Calculated properties

We ran HSE06 on K2YBiSe2S2 (space group P2/m) and found that its energy of mixing from K2YBiS4 and K2YBiSe4 in the P2/m structure is 4.405 meV/atom.